First-principles data

## AlCoNi2 (space group P4/mmm)
PBEsol+DMFT results
largest lasting magnetic moment of any d shell in the paramagnetic regime: 0.761 Bohr magnetons
max. instantaneous d moment: 1.523 Bohr magnetons
quasiparticle mass enhancement: 1.988

## Mo2Re2TaTi (space group Imm2)
DFT (r2SCAN) results
mean density of states in a window of roughly ±0.2 eV centred on EF: 1.039 states/eV per atom